DFT results

When La1 Mg1 Ni1 [C2/m] (under 2 GPa pressure) is calculated with AM05, the mean density of states in a window of roughly ±0.2 eV centred on E_F is 0.717 states/eV per atom.
When Pb3 Se2 Te2 Zn1 [Pmm2] (using the Hg3ZnSe2Te2 cell parameters) is calculated with r2SCAN+SOC, the mean density of states in a window of roughly ±0.2 eV centred on E_F is 0.391 states/eV per atom.
We ran DFT (LDA) on Co3 Pt1 [Pm-3m] ((110)-plane biaxial strain: -2.4%) and found that its mean density of states in a window of roughly ±0.2 eV centred on E_F is 1.276 states/eV per atom, its mean Fermi velocity ⟨v_F⟩ is 3.093 10⁵ m/s, its spin polarization around the Fermi energy is -40.94 %, its largest atomic spin magnetic moment is 1.545 Bohr magnetons, its magnetocrystalline anisotropy per atom (positive favours an easy axis over an easy plane) is 0.293 meV per atom and its magnetocrystalline anisotropy constant K (K > 0 for an easy axis) is 4.265 MJ/m³. In experiments on unstrained Co3 Pt1 (hexagonal, P63/mmc), the magnetic anisotropy constant is 2 MJ/m³.
We ran DFT-PBEsol on Co1 Hf6 Ir1 [I4/mmm] and found that its mean density of states in a window of roughly ±0.2 eV centred on E_F is 0.960 states/eV per atom, its spin polarization around the Fermi energy is -9.72 % and its largest atomic spin magnetic moment is 0.867 Bohr magnetons.
We ran hybrid DFT (HSE06) on Pb2 Ta1 [P6_222] and found that its mean density of states in a window of roughly ±0.2 eV centred on E_F is 0.398 states/eV per atom.
When Ga1 La3 [P4/mmm] is calculated with DFT-PBEsol, the mean density of states in a window of roughly ±0.2 eV centred on E_F is 1.276 states/eV per atom, the mean Fermi velocity ⟨v_F⟩ is 3.384 10⁵ m/s, the G_VRH is 16.70 GPa, the Hill-averaged Young's modulus is 43.14 GPa, the C11 is 57.66 GPa and the C12 is 18.96 GPa.
We ran MS-PBEl on In4 N1 Sb3 [I222] (under 2 GPa pressure) (remark: doubtful: the k-mesh, or the interpolation on it, may be too coarse) and found that its mean density of states in a window of roughly ±0.2 eV centred on E_F is 0.461 states/eV per atom.
We ran DFT (LDA) on Ga1 Nb6 Pb1 [Pm-3] and found that its mean density of states in a window of roughly ±0.2 eV centred on E_F is 1.505 states/eV per atom.
We ran PBEsol+SOC on Cu1 Ge1 Y1 [P-6m2] and found that its mean density of states in a window of roughly ±0.2 eV centred on E_F is 0.540 states/eV per atom.
When Au3Cu2 [P-3m1] (+3.6% uniaxial strain along [11-20], other dimensions held) is calculated with DFT (r2SCAN), the mean density of states in a window of roughly ±0.2 eV centred on E_F is 0.315 states/eV per atom and the σ (uniaxial, tension positive) is 5.381 GPa.
We ran TASK on As1 Cd1 I1 [P2_1/m] ((001)-plane biaxial strain: -1.5%) and found that its mean density of states in a window of roughly ±0.2 eV centred on E_F is 0.166 states/eV per atom.
When SnIn2GeP4 [Fmm2] (+3% biaxial strain in the (001) plane) is calculated with DFT-PBEsol, the mean density of states in a window of roughly ±0.2 eV centred on E_F is 0.138 states/eV per atom, the E_strained − E_unstrained is 10.31 meV per atom and the average in-plane normal stress (+ tensile, − compressive) is 2.257 GPa.
We ran DFT (r2SCAN) on corundum-type V2O3 [R-3c] and found that its mean density of states in a window of roughly ±0.2 eV centred on E_F is 0.512 states/eV per atom, its spin polarization around the Fermi energy is 100 % and its largest atomic spin magnetic moment is 1.903 Bohr magnetons. Measurements on it find an ordered moment of 1.2 μB (for V).
When Au4 Cu3 Ni1 [Pmmm] is calculated with HISS (remark: doubtful: it relaxed to a cell whose proportions differ from the given one's by over 8%), the mean density of states in a window of roughly ±0.2 eV centred on E_F is 0.231 states/eV per atom.
When B1 P1 Ru2 Sc1 [Cmcm] (using the YRu2BP cell parameters) is calculated with hybrid DFT (HSE06), the mean density of states in a window of roughly ±0.2 eV centred on E_F is 0.372 states/eV per atom.
We ran hybrid DFT (HSE06) on Pt2Ga2Sn [P-3m1] and found that its mean density of states in a window of roughly ±0.2 eV centred on E_F is 0.203 states/eV per atom.